Crystal & Case & Method & Remark & Result \\
\hline
bare TiN(100) & reaction [C2H6N]* + Mo(PhEt)2 → [C2H6N]Mo(PhEt)* + PhEt (Mo(PhEt)2 = bis(ethylbenzene)molybdenum) at a full inhibitor layer of bis(dimethylamino)dimethylsilane (bound by SiMe2(NMe2)2 → SiC4H12N* + C2H6N*; 1.1 per nm²), 1.78 nm² cell & optB88-vdW//r²SCAN+rVV10 & not checked against measurements; from a constrained structure, not a true saddle; the true top may be higher & activation barrier relative to the adsorbed state 2.21 eV \\
α-cristobalite SiO2(101) with 4.9 single silanols per nm² & reaction O-H* + GaMe3 → O-GaMe2* + CH4 (first ligand exchange), 1.63 nm² cell & ωB97M-V//r²SCAN+rVV10 & r2SCAN+rVV10 missed its lab check on barriers & E$_{a}$ from the adsorbed state 0.89 eV; E$_{TS}$ − E(separated reactants) 0.11 eV; reverse barrier from the adsorbed products 1.73 eV; overall activation energy, largest rise from any state to a later one, with desorption included 0.89 eV \\
(0001) surface of β-Si$_{3}$N$_{4}$ with 6.0 OH and 6.0 NH groups per square nanometre & reaction O-H* + Ru(chd)(CO)3 → O-Ru(CO)3(chd·H)* (Ru(chd)(CO)3 = tricarbonyl(1,3-cyclohexadiene)ruthenium), lateral cell area: 1.50 nm² & ωB97M-V//r²SCAN+rVV10 & r2SCAN+rVV10 missed its lab check on barriers; a lower path may exist; the slab has a lower form & activation barrier relative to the adsorbed state 1.23 eV; energy of the transition state with respect to the separated reactants 0.51 eV \\
native oxide of Co metal (wurtzite CoO(0001) model, 5.7 bridging OH groups per nm²) & reaction OH* + H2 → H* + H2O, lateral cell area: 1.40 nm² & HSE06-D3(BJ)//r²SCAN+rVV10 & r2SCAN+rVV10 missed its lab check on barriers & activation barrier relative to the adsorbed state 0.38 eV; energy of the transition state with respect to the separated reactants 0.26 eV \\
bare ($\bar{1}$11) surface of monoclinic HfO$_{2}$ & ligand transfer O* + TiF4 → O-TiF3* + F*, which hands F to a top Hf atom (originally bonded to 6 O), lateral cell area of 1.31 nm² & HSE06-D3(BJ)//r²SCAN+rVV10 & not checked against measurements; a higher saddle may lie on the way; the barrier may be largely the molecule's release from another site & E$_{a}$ from the adsorbed state 0.27 eV; E$_{TS}$ − E$_{separated}$ reactants -2.70 eV; E$_{b}$,rev 0.10 eV; maximum energy climb along the reaction path, from any state to a later one 0.27 eV \\
otherwise Cl-terminated Si(001)-(2×1) & reaction SiCl2(g) → SiCl2* (addition to dangling bonds; the Si atom bridges the two sites) at the two atoms of one dimer (bare Si and bare Si), 2.36 nm² slab cell & RPBE//r²SCAN+rVV10 & r2SCAN+rVV10 missed its lab check on barriers; a barrierless path may exist; a lower path may exist; the saddle may be that of another motion & E$_{a}$ from the adsorbed state 0.13 eV; E$_{TS}$ − E(separated reactants) -0.56 eV; energy barrier of the reverse step 0.80 eV \\
hydroxylated α-Al$_{2}$O$_{3}$(0001) with 15.3 bridging OH/nm² & reaction O-H* + Hf(NEtMe)4 → O-Hf(NEtMe)3* + HNEtMe (first ligand exchange), 1.37 nm² slab cell & ωB97M-V//r²SCAN+rVV10 & r2SCAN+rVV10 missed its lab check on barriers & E$_{a}$ from the adsorbed state 0.51 eV; E$_{TS}$ − E(separated reactants) -0.84 eV; reverse barrier from the adsorbed products 0.04 eV \\
amorphous Si2N2O with 1.7 NH2, 3.4 OH and 3.4 NH per nm² & reaction O-H* + HfCp(NMe2)3 → O-Hf(C5H5)(NMe2)2* + HNMe2 (HfCp(NMe2)3 = (cyclopentadienyl)tris(dimethylamido)hafnium), 1.18 nm² cell & optB88-vdW//r²SCAN+rVV10 & r2SCAN+rVV10 missed its lab check on barriers; its edge-sharing tetrahedra may be unusually reactive; one patch of a glass that a learned potential made; the slab has a lower form & activation barrier relative to the adsorbed state 0.08 eV; energy of the transition state with respect to the separated reactants -1.06 eV \\
amorphous Ta$_{2}$O$_{5}$ surface with an OH density of 4.7 nm⁻² & reaction O-H* + MoO2Cl2 → O-MoOCl2(OH)*, lateral cell area: 1.27 nm² & optB88-vdW//r²SCAN+rVV10 & r2SCAN+rVV10 missed its lab check on barriers; a lower path may exist; a proton moves first, over the path's highest saddle; includes a surface proton's move; one patch of a glass that a learned potential made; other bonds change too; the slab has a lower form & activation barrier relative to the adsorbed state 0.13 eV \\
otherwise clean GaN(11-20) & reaction NH3(g) + C2H5* → NH2* + C2H6(g) (exchange with a surface group; the molecule's H atom bonds to the surface group's C atom, and the rest of the molecule stays on the surface) at a surface Ga atom, a neighbouring N bears H, 1.14 nm² cell & rev-vdW-DF2//r²SCAN+rVV10 & not checked against measurements & E$_{a}$ from the adsorbed state 1.75 eV; E$_{TS}$ − E(separated reactants) 0.44 eV; reverse barrier from the adsorbed products 1.24 eV \\
AlN(0001) with three NH$_{2}$ and one NH$_{3}$ per four surface Al atoms & reaction N-H* + MoO2Cl2 → N-MoOCl2(OH)*, lateral cell area: 1.00 nm² & optB88-vdW//r²SCAN+rVV10 & r2SCAN+rVV10 missed its lab check on barriers; a higher saddle may lie on the way; includes a surface proton's move; other bonds change too; the polar slab has an unscreened field & activation barrier relative to the adsorbed state 0.40 eV \\
bare W(110) & reaction C4H7O* + H2 → butanal + H* at a full inhibitor layer of butanal (bound by butanal → C4H7O* + ½ H2; 4.0 per nm²), 1.48 nm² cell & r²SCAN+rVV10 & this method missed its lab check on layers' densities and losses; a lower path may exist; the saddle may be that of another motion & activation barrier relative to the adsorbed state 1.11 eV; energy of the transition state with respect to the separated reactants 1.06 eV \\
Si$_{0.5}$Ge$_{0.5}$(100)-(2×1) with one H per dimer atom & etch step (*Ge)2(*SiH)GeH + Cl2(g) → (*Ge)2GeHCl + *SiHCl (Cl2 breaking the Ge-Si dimer bond), lateral cell area of 1.22 nm² & RPBE//r²SCAN+rVV10 & r2SCAN+rVV10 missed its lab check on barriers; a lower path may exist; one random arrangement of the alloy & E$_{a}$ from the adsorbed state 0.33 eV; E$_{TS}$ − E$_{separated}$ reactants 0.43 eV; E$_{b}$,rev 2.84 eV; maximum energy climb along the reaction path, from any state to a later one 0.43 eV \\
zinc-blende ZnS(110), with one H2S for each top Zn, a third of them split into SH and H & reaction S-H* + HfCl4 → S-HfCl3* + HCl (first ligand exchange), 1.22 nm² slab cell & rev-vdW-DF2//r²SCAN+rVV10 & r2SCAN+rVV10 missed its lab check on barriers & E$_{a}$ from the adsorbed state 0.71 eV; E$_{TS}$ − E(separated reactants) -0.18 eV; reverse barrier from the adsorbed products 0.01 eV; overall activation energy, largest rise from any state to a later one, with desorption included 0.88 eV \\
bare ($\bar{1}$11) surface of monoclinic ZrO$_{2}$ & etch step *ZrBr + HBr(g) → *ZrBr-Br + H (on 1 O) (HBr splitting its H-Br bond; once the site has reacted with 1 HBr), lateral cell area of 1.33 nm² & RPBE//r²SCAN+rVV10 & not checked against measurements; a barrierless path may exist; a higher saddle may lie on the way; the saddle covers only a later part of the step & energy barrier referenced to an intermediate 0.57 eV; E$_{TS}$ − E$_{separated}$ reactants -0.02 eV \\
amorphous Zr2Al2O7 & reaction Al-O + NH3 → Al-NH2 + H-O of one molecule with one Al-O bond, at one 1.79 Å bond picked for a low product, with the attacked Al bonded to 4 O, and the leaving O to 2 Al and 1 Zr at angles of 112° and 135° to the bond & rev-vdW-DF2 on r²SCAN+rVV10 geometries & barely checked against measurements; a learned potential made the glass; other bonds change too; probably about 0.2 eV too low, to judge by coupled cluster on molecules; the search is unsure in glasses with a metal; includes the molecule's move from another atom, where it may react more easily; the attacked bond doesn't fully break & barrier height from the molecule's lowest-energy configuration adjacent to the bond 1.05 eV \\